DFT results

r2SCAN predicts that an In atom (neighbours O at 2.10, 2.12, 2.20 and 2.33 Å; nearest metal Zn at 3.15 Å; 2.35 Å from the defect) with the most spin in its sphere at an O vacancy holding one H (charge 0; as H on metal; the missing O was bonded to 1 In, 1 Ga and 1 Zn; nearest metals Ga at 1.9 Å, Zn at 2.3 Å, In at 2.3 Å, Zn at 2.7 Å and In at 3.2 Å) in low-density non-crystalline InGaZnO4 (mass density 5.24 g/cm³) (remark: a learned potential made the glass; it may ionize in a larger cell; this form is never the stable one in HSE06) has a net s spin on the atom (in its PAW sphere) of 0.213 electrons, a net p spin on the atom (in its PAW sphere) of 0.084 electrons and a net d spin on the atom (in its PAW sphere) of -0.002 electrons.